{"compound": "missing O atom with N added, near the boundary of amorphous SiO₂ on amorphous InGaZnO₄", "system": "0.8 Å deep in a-InGaZnO₄, measured from interface 1", "method": "TASK", "remark": "one site in one model; a metastable level in HSE06; the glass itself may hold the carrier; the same calculation in HSE06 missed its lab check", "(+1/0) charge transition level above the a-InGaZnO₄ VBM [eV]": 0.54}